| crystal | theory | remark | migration energy of the Mg interstitial or interstitialcy along [1-20] [eV] |
|---|---|---|---|
| Mg migration along the Σ5 (210)[001] symmetric tilt grain boundary in fcc Cu | PBEsol | the same calculation in r2SCAN missed its lab check; may depend on the cell's width | 1.51 |